Simulation summary

HSE06 predicts that an N atom (bonded to 2 H at 1.03 to 1.04 Å and 2 Si at 1.82 to 1.83 Å; bonded to the added H; 3.0 Å into the amorphous Si3N4 from the interface) at interstitial H (charge +1; 3.3 Å into the amorphous Si3N4 from the interface) in a stack of Si3N4/Si(111) stack (remark: one small model of the interface) has a q_N (IAO, ground state) of -0.84 e.

RPBE predicts that a H adatom on Hf(0001) (remark: not checked against measurements; the slab's magnetism may be an artefact) has an adsorption energy relative to the free atom (negative = bound) of -3.265 eV.

HSE06 ΔSCF on r2SCAN+rVV10 geometries gives a surface Zr atom (bonded to 6 O, and to F of the adsorbate; 0.8 Å below the adsorbate-free surface's top heavy atom; one of 2 alike) beside reacted CF2 (split into CF (on O and Zr) and F (on Zr)) on clean m-ZrO2(-111) (coverage 0.75 per nm²) (remark: its lab check passed, but had no case like this; its calibration, in a metal, may not carry over; other products may be lower; less sure for a transition metal in a compound) a Zr 3d5/2 core-level binding energy (CLBE, from the surface's pre-adsorption vacuum level, aligned to one measured peak) of 186.76 eV.

r2SCAN+rVV10 gives the band of the bend of CH bonded to two C and Hf (mixed with the C-C stretch of CH bonded to two C and Hf; the highest in wavenumber of 5 such; 2 modes per cell) at the reacting site before the step O-Hf(C5H5)(OH)2* + H2O → O-Hf(OH)3* + CpH (earlier: HfCp(NMe2)3 binds at O-H and loses NMe2 as HNMe2, then H2O replaces the grafted group's NMe2 with OH, releasing HNMe2 (twice)) on α-cristobalite SiO2(101) with 4.9 single silanols per nm² (1.6 nm² cell) a contrib. of named motion to band of 61 %.

LC-ωPBE-D3(BJ)/SMD//B3LYP-D4 predicts that the attack of aqueous F⁻, accompanied by NH4⁺, that breaks the Si–Si bond of the Si cluster model SiH2(OH)-SiH3 (3 further explicit waters, etchant at 1 mol/L, its parts already together, associative path) (remark: this method missed its lab check) has a ΔG_RC relative to isolated reactants (T = 25 °C) of 20.3 kJ/mol, a ΔG_TS1 relative to the sum of the isolated reactants (Si–F bond making, T = 25 °C) of 48.0 kJ/mol, a free energy of intermediate 1 (adduct) at 25 °C with respect to the separated reactants of 33.1 kJ/mol, a Gibbs free energy ΔG at 25 °C of the second transition state, in which the Si–Si bond breaks, referenced to infinitely separated reactants of 75.8 kJ/mol, a ΔG(IM2) relative to isolated reactants (bond cleaved, new group on central atom, T = 25 °C) of 65.1 kJ/mol and a ΔG of the product complex vs. separated reactants (25 °C) of -68.5 kJ/mol.

transition-state theory on HSE06-D3(BJ)//r2SCAN+rVV10 predicts that the reaction Si-H* + Cu(hfac)2 → Si-Cu(hfac)* + Hhfac (ligand exchange on a hydrogen-ended surface) on H-covered Si(100)-(2×1) at 1 ML (one H per dimer atom) (1.18 nm² cell) (remark: not checked against measurements; crowded by its periodic images) has a log10 of the rate coefficient in s⁻¹ for crossing the barrier out of the adsorbed state at 100 °C of -4.2, a log10 of the rate coefficient in s⁻¹ for crossing the barrier out of the adsorbed state at 200 °C of -0.5, a log10 of the rate coefficient in s⁻¹ for crossing the barrier out of the adsorbed state at 300 °C of 1.9 and a log10 of the rate coefficient in s⁻¹ for crossing the barrier out of the adsorbed state at 400 °C of 3.6.

RPBE//rev-vdW-DF2 gives Ni(CH2CHCH2)2* → Ni(CH2CHCH2)(CH2CHCH)* + H* on I-precovered Ni/Si-terminated NiSi(111) (5.2 I/nm²) (1.16 nm² cell) (remark: the layer rearranges into a higher form than its reference, and a lower one may exist; the reactant is unbound in this method, so this means little) a forward activation barrier from the adsorbed reactant of 1.09 eV.

r²SCAN predicts that a Ga atom (with a share of the trapped electrons; neighbours O at 1.91, 1.91 and 2.01 Å; nearest metal In at 2.86 Å; 1.44 Å from the defect) at an O vacancy with one H 2.9 Å away (charge -1; as H on metal; the missing O was bonded to 2 In, 1 Ga and 1 Zn; the metals nearest to the vacant site are Ga at 1.4 Å, In at 2.0 Å, In at 2.2 Å, Zn at 2.4 Å and Ga at 3.2 Å) in amorphous oxide with a metal composition of In:Ga:Zn = 3:1:1 (remark: not checked against measurements; a learned potential made the glass; the structure isn't a minimum in HSE06; it may ionize in a larger cell; metals trap two of the electrons, and in HSE06 such forms are almost never as stable as charge +1; without the cell's charged background, about 0.2 eV higher per unit of positive charge; with the core hole its sign may differ) has an initial-state chemical shift of the Ga 1s binding energy from its mean in the defect-free film of 0.18 eV and an initial-state Ga 1s core-level shift (CLS) from the same atom's binding energy in the pristine structure of 0.00 eV.

r2SCAN+rVV10//rev-vdW-DF2 gives the reaction Cu(hfac)(cod)* → Cu(hfac)* + cod* on Al-terminated θ-CuAl2(001) precovered with 13.7 H per nm² (1.83 nm² cell, cod: 1,5-cyclooctadiene, hfac: hexafluoroacetylacetonate) (remark: the same calculation in rev-vdW-DF2 missed its lab check on clean surfaces' barriers; the surface itself rearranges; the layer rearranges into a higher form than its reference, and a lower one may exist; an adsorbed state may be short-lived; it may split as it lands; the barrier may be too high, as the path starts above the reactants' lowest state; may include a further rebuilding of the surface; the path may rise further; only an estimate, as no saddle converged; further bonds break past the saddle) a forward activation barrier from the adsorbed reactant of 1.32 eV.

r²SCAN gives an O atom (bonded to 1 Ga and 2 Zn; 3.61 Å from the defect) at an O vacancy holding one H (charge +1; as H on metal; the missing O was bonded to 2 Ga and 1 Zn; nearest metals Ga at 1.8 Å, Ga at 1.8 Å, Zn at 2.6 Å, Zn at 3.2 Å and Ga at 3.4 Å) in amorphous In-Ga-Zn oxide (In:Ga:Zn = 1:3:6) (remark: not checked against measurements; a learned potential made the glass; without the cell's charged background, about 0.2 eV higher per unit of positive charge; with the core hole its sign may differ) an initial-state chemical shift of the O 1s binding energy from its mean in the defect-free film of -0.03 eV and an initial-state O 1s core-level shift (CLS) from the same atom's binding energy in the pristine structure of 0.15 eV.

RPBE//r2SCAN+rVV10 predicts that the reaction OH(surface) + 1/2 Br2(g) → Br(surface) + 1/2 O2(g) + 1/2 H2(g) on β-Si3N4(0001) (6.0 OH/nm², 6.0 NH/nm²) after Br substitution of 6.0 OH/nm² (1.50 nm² cell) (remark: not checked against measurements; the starting surface has a lower form) has an avg. reaction energy, zero to current coverage of 2.25 eV.

HSE06 predicts that an interstitial H atom near the interface of a Si2N2O layer on Si(001) (0.8 Å into the amorphous Si2N2O from interface 1, bonded to 1 Si at charge +1, bonded to 1 Si at charge -1) (remark: one site in one model) has a total spin moment in charge state +1 of 0.00 Bohr magnetons, a d_min of the H atom (bond to Si, q = +1) of 1.469 Å and an intrinsic atomic orbital charge, H atom, q = +1 of -0.15 e.

harmonic transition-state theory on r2SCAN+rVV10//rev-vdW-DF2 predicts that the reaction SiH3CH3* → CH3* + SiH3* on Si-terminated Mo3Si(110) whose surface already holds 3.7 PF3 per nm² (1.35 nm² cell) (remark: the same calculation in rev-vdW-DF2 missed its lab check on clean surfaces' barriers; the layer rearranges into a higher form than its reference, and a lower one may exist) has a log10 k_fwd (s⁻¹) at 200 °C of 0.6, a log10 k_fwd (s⁻¹) at 300 °C of 2.7, a log10 k_fwd (s⁻¹) at 400 °C of 4.2, a log10(k_rev/s⁻¹) at 300 °C, per site at unit coverages of 5.3 and a base-10 logarithm of the reaction probability per incident gas molecule at 300 °C, if not blocked by the layer of -5.5.

PBEsol on HSE06 geometries predicts that the tantalum–magnesium complex (Ta_Hf–Mg_Hf) in monoclinic hafnium(IV) oxide (charge 0, spin 1/2, about C1 symmetry, nucleus: Ta with 7 O at 1.88 to 2.27 Å, part of the defect, 3.72 Å from the atom with the most spin) (remark: this charge is never the stable one) has a net unpaired spin inside the atomic Voronoi polyhedron of -0.002 electrons.

LC-ωPBE-D3(BJ)/SMD//B3LYP-D4 with no outer waters gives the aqueous conversion of [Hf(C4H2O4)(OH)2(H2O)5] (dodecahedral, singlet, ligand bound by 1 carboxyl O) to [Hf(C4H2O4)(OH)2(H2O)3] (capped trigonal prismatic, singlet, ligand bound by 2 carboxyl O) (balanced by liquid water; ligand, in any protonation state: maleate) (remark: not checked against measurements) a standard-state Gibbs free energy change (25 °C) of -25.1 kJ/mol.

r²SCAN predicts that interstitial chromium diffusion in Ta (elemental tantalum) in #136 (remark: not checked against measurements; activation energies built on it missed their lab check) has an energy barrier for migration parallel to [001] of 1.26 eV and a migration barrier in all three dimensions of 1.43 eV.

HSE06 predicts that the vacancy–cadmium complex (Va_Ga–Cd_Ga) in wurtzite gallium mononitride (net spin 1 μB at charge +1 and 0 μB at charge 0) (remark: the same atoms are lower as another defect; such barriers missed their lab check, and real ones can be far lower) has a classical barrier for electron capture at charge state +1 (configuration-coordinate diagram) of 0.80 eV, a ΔE_b for e⁻ capture (Marcus), initial charge state +1 of 0.98 eV and a ΔE_b for h⁺ capture (Marcus), initial charge state 0 of 0.08 eV.

r2SCAN+rVV10 gives single Sr atom on free-standing monolayer 1H-MoSe2 with one Se of the top layer substituted by O (at the transition state for passing through) a z − z_mid, with z_mid the mid-plane of the sheet of -0.37 Å, a net atomic charge of Sr from Bader analysis of 1.26 e, a Hirshfeld magnetic moment of Sr of 0.00 Bohr magnetons, a total magnetization of 0.0 Bohr magnetons, a shortest Sr–O interatomic distance of 2.23 Å and a shortest Sr–Mo interatomic distance of 2.52 Å.

r²SCAN predicts that an O atom (bonded to 1 Ga and 3 Zn; 3.27 Å from the defect) at interstitial H (charge -1; as a hydroxyl; nearest metals Zn at 2.2 Å, Zn at 2.4 Å, Zn at 2.5 Å, Zn at 2.6 Å and Zn at 2.7 Å) in amorphous gallium zinc oxide with an atomic Ga:Zn ratio of 1:2 (remark: such values missed their lab check; a learned potential made the glass; metals trap two of the electrons, and in HSE06 such forms are almost never as stable as charge +1; includes a lasting rearrangement of the glass) has a ¹⁷O quadrupolar coupling constant C_Q of -2.26 MHz and an electric field gradient asymmetry parameter of 0.66.

BEEF-vdW on rev-vdW-DF2 geometries predicts that an ordered monolayer of the phosphonic acid C10H6F17O3P (R-PO(OH)2 → RPO3H* + ½ H2, R = 1H,1H,2H,2H-perfluorodecyl) on clean Ti(0001) single-crystal surface (remark: not checked against measurements; r2SCAN+rVV10's magnetism here may be an artefact; a small difference, which magnifies errors; at one density or more, a packing that reacted further is lower, so the layer may not last; at one density or more, without spin, though the layer may be magnetic) has a ΔE per added molecule (2.25 → 2.69 molecules/nm², ΔE < 0 favorable) of -3.8 eV.

r2SCAN+rVV10 predicts that (benzene)(1,3-cyclohexadiene)ruthenium adsorbed on Ru(0001), with a quarter layer of O in hcp hollows (2×2) (coverage 0.99 per nm², intact) (remark: partly dissociated, with a bond stretched by over 18%; at best metastable, as a reacted form is lower in r2SCAN+rVV10) has a min d(Ru–Ru) (adsorbate–substrate) of 2.56 Å, a shortest adsorbate–surface Ru–O distance of 2.38 Å, a maximum adsorption-induced Ru–C bond length change of 2.768 Å, a maximum adsorption-induced C–H bond length change of 0.094 Å and a largest C-C bond length change upon adsorption of -0.031 Å.

collision-limit rate theory on PBE0-D3(BJ)//ωB97X-D3(BJ) predicts that the gas-phase ligand-exchange reaction YCl3 + AlH(CH3)2 → YHCl2 + Al(CH3)2Cl (remark: not checked against measurements; no saddle was found, and the real rate may be far lower; the pair may be trapped as a complex) has a log10 rate constant (upper bound, cm3 molecule-1 s-1, 100 °C, high-P limit) of -17.2, a log10 rate constant (upper bound, cm3 molecule-1 s-1, 200 °C, high-P limit) of -15.3, a log10 rate constant (upper bound, cm3 molecule-1 s-1, 300 °C, high-P limit) of -14.1 and a log10 rate constant (upper bound, cm3 molecule-1 s-1, 400 °C, high-P limit) of -13.2.

RPBE ΔSCF on r2SCAN+rVV10 geometries gives a C atom (in C2H6Al; bonded to 3 H and Al, and to Cu of the surface) of the adsorbed product of the step AlMe3 → AlMe2* + Me* on uncovered (110) face of copper (coverage 0.93 per nm²) (remark: not checked against measurements; the product may have lower forms) a ΔBE(C 1s) vs. C bonded to 3 H and Al in AlMe3(g) (adsorbate-free surface work function added) of -1.44 eV.

r²SCAN predicts that a Zn atom (bonded to 3 O; to 4 O without the defect; 3.70 Å from the defect) at interstitial H (charge -1; as a hydroxyl; nearest metals Zn at 2.5 Å, Zn at 2.5 Å, Zn at 2.8 Å, Zn at 2.9 Å and Ga at 3.0 Å) in amorphous gallium zinc oxide with an atomic Ga:Zn ratio of 1:5 (remark: not checked against measurements; a learned potential made the glass; metals trap two of the electrons, and in HSE06 such forms are almost never as stable as charge +1; includes a lasting rearrangement of the glass; without the cell's charged background, about 0.2 eV higher per unit of positive charge; with the core hole its sign may differ) has an initial-state chemical shift of the Zn 1s binding energy from its mean in the defect-free film of 0.88 eV and an initial-state Zn 1s core-level shift (CLS) from the same atom's binding energy in the pristine structure of 0.97 eV.